Computed values

zirconium(III) nitride in Fm-3m, No. 225, randomly distributed substitutional Cl on N sites, defect-to-lattice-site ratio 2.9:100, corresponding to 6% of the nitrogen positions
functional: r2SCAN on PBEsol geometries
N(E_F): 0.33 states/(eV atom)

dipalladium silicide in P-62m, No. 189, randomly located silicon vacancy defects (V_Si), defect-to-lattice-site ratio 12.2:100, corresponding to 37% of the silicon positions
functional: r2SCAN on PBEsol geometries
remark: the lattice partly rebuilt itself on relaxing; a cell changed shape, which a film might not allow
N(E_F): 0.38 states/(eV atom)